Computed values

Task: estimate the rev-vdW-DF2 result for the reaction NiCl2* + Si* → NiCl* + SiCl* on Ni/Si-terminated NiSi(111) precovered with 2.6 Si per nm² (1.16 nm² cell).
Answer: transition-state Ni–Cl bond length for the bond being broken 2.25 Å, length of the forming Cl-Si bond in the transition state 3.25 Å, ν_imag of the transition state (magnitude, slab frozen) 50 cm⁻¹, Bader charge on the adsorbate in the transition state (net) -0.99 e and ZPE correction to the forward barrier -0.01 eV